Simulation summary

- RbLuCoO3 (rubidium lutetium cobalt oxide) (space group Cmcm, orthorhombic): r²SCAN+U electron density of states mass 5.3 m_e, effective density of conduction states at 300 K 3.1e+20 per cm³, distance to the next conduction band of its spin 0.19 eV, hole mass 2.5 m_e, hole density of states mass 4.1 m_e, effective density of valence states at 300 K 2.1e+20 per cm³
- Sr4Pd3Zn intermetallic (space group Pmm2, orthorhombic): r2SCAN colour CIELAB (L*) 76, colour CIELAB (a*) -1, colour CIELAB (b*) 8, colour CIELAB (C*) 8